Sr4CuAg3Zn2 (Cm), +2% biaxial strain in the (001) plane / PBEsol / electronic density of states near the Fermi level (within about 0.2 eV) 0.513 states/eV per atom / strain energy 4.321 meV/atom / mean biaxial stress (tension positive) 1.318 GPa
Mo2TiSi3Ge3 (No. 5), uniaxial ε_[010] = +2.4%, ε⊥ = 0 / LDA / electronic density of states near the Fermi level (within about 0.2 eV) 0.380 states/eV per atom
In2Ag2Sn3 (I4/mmm) / revTPSS / electronic density of states near the Fermi level (within about 0.2 eV) 0.416 states/eV per atom
Ni3Pt2Fe3Mn2 (No. 123) / HISS (remark: not the ground state) / electronic density of states near the Fermi level (within about 0.2 eV) 0.276 states/eV per atom / DOS spin polarization near EF -20.69 % / maximum spin magnetic moment on a single atom 4.141 μ_B
Ru6PtPd (Fm-3m), on the lattice of Fe6PtPd / r2SCAN / electronic density of states near the Fermi level (within about 0.2 eV) 0.977 states/eV per atom
elemental fluorine (No. 139) / rVV10 / electronic density of states near the Fermi level (within about 0.2 eV) 0.588 states/eV per atom / average band velocity magnitude at EF 6.410 10⁵ m/s
RhPbF6 (No. 166) / LDA+U (remark: doubtful: the smearing may have much effect on the result) / electronic density of states near the Fermi level (within about 0.2 eV) 0.775 states/eV per atom / DOS spin polarization near EF -83.24 % / maximum spin magnetic moment on a single atom 0.614 μ_B
Sr2CdGeN (P21/m), -3% biaxial strain in the (001) plane, other dimensions held / r2SCAN+D3(BJ) / electronic density of states near the Fermi level (within about 0.2 eV) 0.409 states/eV per atom / mean biaxial stress (tension positive) -4.398 GPa
ZrTiSe4 (P2/m), -3% biaxial strain in the (001) plane, other dimensions held / vdW-DF-cx / electronic density of states near the Fermi level (within about 0.2 eV) 0.226 states/eV per atom
Al4Pt5Mg (No. 123) / PBEsol / electronic density of states near the Fermi level (within about 0.2 eV) 0.377 states/eV per atom / elastic modulus C11 160.9 GPa / elastic modulus C12 191.3 GPa / elastic modulus C13 178.7 GPa / elastic modulus C33 192.4 GPa / elastic modulus C44 86.54 GPa
Cu2HfP2 (P-3m1), -1.5% biaxial strain in the (0001) plane, other dimensions held / r2SCAN / electronic density of states near the Fermi level (within about 0.2 eV) 0.112 states/eV per atom / strain energy 7.636 meV/atom / mean biaxial stress (tension positive) -5.510 GPa
Al2CoRh2FeMn2 (No. 115) / TM / electronic density of states near the Fermi level (within about 0.2 eV) 0.638 states/eV per atom / DOS spin polarization near EF 92.78 % / maximum spin magnetic moment on a single atom 2.968 μ_B
InB3N2As2 (No. 187) / LDA / electronic density of states near the Fermi level (within about 0.2 eV) 0.384 states/eV per atom
Co4IrZr (No. 216), uniaxial strain ε = +0.5% along [001] / HISS / electronic density of states near the Fermi level (within about 0.2 eV) 0.235 states/eV per atom / DOS spin polarization near EF -48.44 % / maximum spin magnetic moment on a single atom 2.243 μ_B
Nb6Ti (No. 139) / PBEsol / electronic density of states near the Fermi level (within about 0.2 eV) 1.648 states/eV per atom
MoP2 (C2/m) / WC / electronic density of states near the Fermi level (within about 0.2 eV) 0.239 states/eV per atom
Zn6NbHf (No. 123) / r2SCAN-L / electronic density of states near the Fermi level (within about 0.2 eV) 0.489 states/eV per atom
Cu7Fe (No. 225) / MVS (remark: not the ground state) / electronic density of states near the Fermi level (within about 0.2 eV) 0.839 states/eV per atom / DOS spin polarization near EF -65.34 % / maximum spin magnetic moment on a single atom 3.148 μ_B
1T-moly disulfide, pressure: 4 GPa / r2SCAN+D3(BJ) / electronic density of states near the Fermi level (within about 0.2 eV) 0.382 states/eV per atom / average band velocity magnitude at EF 4.226 10⁵ m/s
Rh2MnTi (No. 123), same cell size and shape as ScMnRh2 / MVS / electronic density of states near the Fermi level (within about 0.2 eV) 0.280 states/eV per atom / average band velocity magnitude at EF 4.086 10⁵ m/s / DOS spin polarization near EF -17.95 % / maximum spin magnetic moment on a single atom 4.120 μ_B
AlIn2As3 (No. 164) / v2-sregTM (remark: doubtful) / electronic density of states near the Fermi level (within about 0.2 eV) 0.460 states/eV per atom
MoWTaS6 (No. 8), (001) in-plane biaxial strain of -1% / rev-vdW-DF2 / electronic density of states near the Fermi level (within about 0.2 eV) 0.331 states/eV per atom / strain energy 1.898 meV/atom / mean biaxial stress (tension positive) -1.518 GPa
RhCu2Al4 (Cmmm), +2% biaxial strain in the (001) plane / optB86b-vdW / electronic density of states near the Fermi level (within about 0.2 eV) 0.244 states/eV per atom
AgCSe3 (No. 167) / r2SCAN+rVV10 / electronic density of states near the Fermi level (within about 0.2 eV) 0.402 states/eV per atom